We ran r2SCAN+rVV10 on the etch step (*N)2SiF2 + HCl(g) → (*N)SiClF2 + *NH (HCl breaking the Si-N back bond; once the site has reacted with 1 HF; the site also has a dative bond to *NH2) on β-Si3N4(0001) with a mixed termination of 6.0 NH and 6.0 F per nm² (1.50 nm² surface cell) (remark: not checked against measurements) and found that its adsorption energy before reaction (negative if bound) is -0.36 eV.
We ran r2SCAN+rVV10 on Gd,Si-codoped polar orthorhombic (Pca2_1) Hf0.5Zr0.5O2 with Gd on 6.25% and Si on 3.12% of the cation sites and compensating vacancies on 1.56% of the O sites (fully relaxed, single Zr15Hf14Gd2SiO63 SQS) and found that its mean Born effective charge of Gd is 4.06 e, its mean Born effective charge of Hf is 5.22 e, its mean Born effective charge of Zr is 5.30 e, its mean Born effective charge of Si is 3.86 e and its mean Born effective charge of O is -2.61 e.
We ran RPBE on r2SCAN geometries on Cr impurity in cubic CoSi2 in Fm-3m, cubic (element-rich limits at μi = μi(pure element) or where a vacancy formation energy reaches zero, other compounds neglected) (remark: the same calculation in r2SCAN missed its lab check; this route is in doubt) and found that its equilibrium activation energy of diffusion by Co vacancies, from its most stable site (Co-rich) is 6.07 eV and its equilibrium activation energy of diffusion by Co vacancies, from its most stable site (Si-rich) is 3.59 eV.
We ran rev-vdW-DF2 on N₂H₄* decomposition to 2 NH₂* on the (211) surface of iridium already carrying 1.6 cyclopentadienyl (Cp) groups per square nanometer (slab cell with a surface area of 1.82 nm²) (remark: this method missed its lab check on clean surfaces' barriers) and found that its activation barrier from the adsorbed reactant is 0.19 eV and its reverse activation barrier from the separately adsorbed products is 2.68 eV.